We ran OFR2 on the (100) face of intermetallic Hf2Zn (space group I4/mmm, #139) (11.2-Å-thick slab) and found that its work function is 3.63 eV.